Computed values

K2PdSi5S12 (P4/mbm); HSE06; calculated band gap: 3.1 eV
Cr2TiO5 (C2/c); r2SCAN+U; shear modulus: 112 GPa; elastic modulus (E): 284 GPa
cubic perovskite BaO₃Sn, neutral oxygen vacancy (V_O); r²SCAN; total magnetic moment difference (cell with one vacancy minus perfect cell): 0.00 μ_B
Be₁₂Cu₈Sc₄Zn₃Zr₂ (C2/m, #12); r²SCAN; mean formation energy of a set of vacancies: 1.54 eV
LaRh (P6₃/mmc, #194); r²SCAN; bulk resistivity at room temperature: 22 μΩ cm
BC₄NNi₉ (P3m1, #156); r²SCAN; E_f: -0.1 eV atom⁻¹
PbPrO (P4/nmm); r²SCAN; elongation ratio of the Wulff shape: 1; flatness of the minimum-surface-energy crystal shape: 1.01; surface area fraction of the dominant form on the equilibrium crystal shape: 41 %; average surface energy γ_avg of the Wulff particle: 0.77 J m⁻²; formation energy of a 5-nanometer particle: -2.081 eV atom⁻¹; particle sphericity from the Wulff construction: 0.93
Al₅Ba₂Ir₇Pt₂Zr₃ (Amm2, #38); r²SCAN; E_f: -0.9 eV atom⁻¹
N₃TmW (C2/c, #15); r²SCAN; volume per atom: 15 Å³/atom
Ba₂₄Mo₈O₄₇S (P1, #1); HSEsol; magnetic moment: 0.0 μB/atom
Cs2Sc5Th3As4Te6 (R-3m), (0001) surface; r²SCAN; surface energy per unit area: 0.4 J m⁻²
ordered CoSe₀.₅S₁.₅ (P2₁2₁2₁, #19); r²SCAN; calculated band gap: 0.0 eV